First-principles data

| Compound | Symmetry | Functional | Result |
|---|---|---|---|
| La₅NiGe₃ | P6₃/mcm | r2SCAN meta-GGA | number of electrons in occupied 4s states per Ge atom 1.4; occupied Ge 4s band centre relative to E_F -7.82 eV; number of electrons in occupied 4p states per Ge atom 3.0; occupied Ge 4p band centre relative to E_F -1.62 eV |
| SnSeS | Pmn2₁ | r²SCAN+rVV10 | number of electrons in occupied 5s states per Sn atom 1.2; DOS-weighted average of E − E_VBM over occupied Sn 5s states -7.62 eV; number of electrons in occupied 5p states per Sn atom 2.0; number of electrons in occupied 4p states per Se atom 4.4; DOS-weighted average of E − E_VBM over occupied Se 4p states -2.03 eV; number of electrons in occupied 3p states per S atom 4.6 |
| ScTa₂NbC₄ | P2/m | r2SCAN meta-GGA | number of electrons in occupied 3d states per Sc atom 1.9; number of electrons in occupied 5d states per Ta atom 3.6; number of electrons in occupied 4d states per Nb atom 3.8; number of electrons in occupied 2p states per C atom 3.4; occupied C 2p band centre relative to E_F -4.04 eV |
| Mg₂Hf₃Pt₃ | P6₃/mcm | r2SCAN meta-GGA | number of electrons in occupied 5d states per Hf atom 3.0; occupied Hf 5d band centre relative to E_F -2.63 eV; number of electrons in occupied 5d states per Pt atom 9.0; occupied Pt 5d band centre relative to E_F -4.08 eV |
| Rb₂AuCdO | P2₁/m | r²SCAN+rVV10 | number of electrons in occupied 4p states per Rb atom 6.0; occupied Rb 4p band centre relative to E_F -12.02 eV; number of electrons in occupied 5d states per Au atom 9.9; occupied Au 5d band centre relative to E_F -4.24 eV; number of electrons in occupied 4d states per Cd atom 9.9; occupied Cd 4d band centre relative to E_F -8.81 eV |
| Sc₄MgPd₂Zn | R-3m | r2SCAN meta-GGA | number of electrons in occupied 3d states per Sc atom 1.9; occupied Sc 3d band centre relative to E_F -1.78 eV; number of electrons in occupied 4d states per Pd atom 9.3; occupied Pd 4d band centre relative to E_F -3.54 eV; number of electrons in occupied 3d states per Zn atom 9.9; occupied Zn 3d band centre relative to E_F -7.43 eV |
| LaCe₂Pd₄Ge₂Si₂ | Immm | r2SCAN meta-GGA | number of electrons in occupied 5d states per La atom 2.0; occupied La 5d band centre relative to E_F -2.35 eV; number of electrons in occupied 4f states per La atom 0.2; occupied La 4f band centre relative to E_F -1.58 eV; number of electrons in occupied 5d states per Ce atom 2.1; occupied Ce 5d band centre relative to E_F -2.48 eV |
| Ta₂VSe₂S₄ | R3m | r²SCAN+rVV10 | number of electrons in occupied 5d states per Ta atom 3.8; number of electrons in occupied 3d states per V atom 3.8; occupied V 3d band centre relative to E_F -2.03 eV; number of electrons in occupied 4p states per Se atom 4.4; occupied Se 4p band centre relative to E_F -2.87 eV; number of electrons in occupied 3p states per S atom 4.4 |
| Mn₄ZnInN₂ | P-6m2 | r2SCAN meta-GGA | number of electrons in occupied 5p states per In atom 2.4; occupied In 5p band centre relative to E_F -3.97 eV; number of electrons in occupied 2p states per N atom 4.4; occupied N 2p band centre relative to E_F -5.30 eV |
| LaYGaSn | Amm2 | r2SCAN meta-GGA | number of electrons in occupied 5p states per Sn atom 2.9; occupied Sn 5p band centre relative to E_F -2.19 eV |
| Y₂AgGa₈ | P4/mmm | r2SCAN meta-GGA | number of electrons in occupied 4p states per Ga atom 1.9; occupied Ga 4p band centre relative to E_F -3.47 eV |
| YGe3 | Cmcm | r2SCAN meta-GGA | number of electrons in occupied 4d states per Y atom 2.2; occupied Y 4d band centre relative to E_F -2.65 eV; number of electrons in occupied 4s states per Ge atom 1.4; occupied Ge 4s band centre relative to E_F -8.34 eV; number of electrons in occupied 4p states per Ge atom 2.7; occupied Ge 4p band centre relative to E_F -3.03 eV |
| Sc₄AgAu₅ | P4/mmm | r2SCAN meta-GGA | number of electrons in occupied 3d states per Sc atom 1.9; occupied Sc 3d band centre relative to E_F -2.54 eV; number of electrons in occupied 4d states per Ag atom 9.8; occupied Ag 4d band centre relative to E_F -4.79 eV; number of electrons in occupied 5d states per Au atom 9.6; occupied Au 5d band centre relative to E_F -5.10 eV |
| FrAsBrF3 | C2/m | r2SCAN meta-GGA | number of electrons in occupied 2p states per F atom 5.6; DOS-weighted average of E − E_VBM over occupied F 2p states -4.87 eV |
| Pb₄Bi₂Te₂Se₅ | R-3m | r²SCAN+rVV10 | number of electrons in occupied 6s states per Pb atom 1.9; DOS-weighted average of E − E_VBM over occupied Pb 6s states -7.54 eV; number of electrons in occupied 6p states per Pb atom 1.6; number of electrons in occupied 6s states per Bi atom 2.0; DOS-weighted average of E − E_VBM over occupied Bi 6s states -10.73 eV; number of electrons in occupied 6p states per Bi atom 2.5 |
| K₂MnCr₂S₆ | C2/m | r2SCAN meta-GGA | number of electrons in occupied 3p states per S atom 4.8; DOS-weighted average of E − E_VBM over occupied S 3p states -2.64 eV |
| RuMo₂Se₄ | P1 | r2SCAN meta-GGA | number of electrons in occupied 4d states per Ru atom 7.0; DOS-weighted average of E − E_VBM over occupied Ru 4d states -3.21 eV; number of electrons in occupied 4d states per Mo atom 5.1; DOS-weighted average of E − E_VBM over occupied Mo 4d states -2.69 eV; number of electrons in occupied 4p states per Se atom 4.3; DOS-weighted average of E − E_VBM over occupied Se 4p states -3.26 eV |
| PuBr2Cl4 | C2/m | r²SCAN+rVV10 | number of electrons in occupied 6d states per Pu atom 2.1; number of electrons in occupied 5f states per Pu atom 5.0; DOS-weighted average of E − E_VBM over occupied Pu 5f states -2.05 eV; number of electrons in occupied 4p states per Br atom 5.0; DOS-weighted average of E − E_VBM over occupied Br 4p states -2.07 eV; number of electrons in occupied 3p states per Cl atom 5.2 |
| La₂CuIn₂ | C2/m | r2SCAN meta-GGA | number of electrons in occupied 5s states per In atom 1.2; occupied In 5s band centre relative to E_F -5.41 eV; number of electrons in occupied 5p states per In atom 2.3; occupied In 5p band centre relative to E_F -1.51 eV |
| TaMo₂Fe₉ | R-3m | r2SCAN meta-GGA | number of electrons in occupied 5d states per Ta atom 4.0; occupied Ta 5d band centre relative to E_F -2.68 eV; number of electrons in occupied 4d states per Mo atom 5.4; occupied Mo 4d band centre relative to E_F -2.44 eV; number of electrons in occupied 3d states per Fe atom 6.7; occupied Fe 3d band centre relative to E_F -2.72 eV |
| C₅H₁₁N₁₃O₇ | P-1 | r²SCAN+rVV10 | number of electrons in occupied 2p states per C atom 2.0; DOS-weighted average of E − E_VBM over occupied C 2p states -6.95 eV; number of electrons in occupied 1s states per H atom 0.4; DOS-weighted average of E − E_VBM over occupied H 1s states -8.35 eV; number of electrons in occupied 2p states per O atom 4.6; DOS-weighted average of E − E_VBM over occupied O 2p states -3.79 eV |
| C2H8ClN5O | P-1 | r²SCAN+rVV10 | number of electrons in occupied 2p states per C atom 2.2; DOS-weighted average of E − E_VBM over occupied C 2p states -6.36 eV; number of electrons in occupied 1s states per H atom 0.5; DOS-weighted average of E − E_VBM over occupied H 1s states -7.48 eV; number of electrons in occupied 2p states per O atom 5.0; DOS-weighted average of E − E_VBM over occupied O 2p states -4.11 eV |
| Ba₂MgPd₄Sb₃ | P-4m2 | r2SCAN meta-GGA | number of electrons in occupied 5p states per Ba atom 6.0; occupied Ba 5p band centre relative to E_F -13.47 eV; number of electrons in occupied 4d states per Pd atom 9.5; occupied Pd 4d band centre relative to E_F -3.09 eV; number of electrons in occupied 5s states per Sb atom 1.7; occupied Sb 5s band centre relative to E_F -9.64 eV |
| K₃Pr₂HoTe₆ | C2/m | r²SCAN+rVV10 | number of electrons in occupied 3p states per K atom 6.0; DOS-weighted average of E − E_VBM over occupied K 3p states -13.67 eV; number of electrons in occupied 5d states per Pr atom 1.9; number of electrons in occupied 5d states per Ho atom 1.8; number of electrons in occupied 5s states per Te atom 1.7; DOS-weighted average of E − E_VBM over occupied Te 5s states -10.00 eV |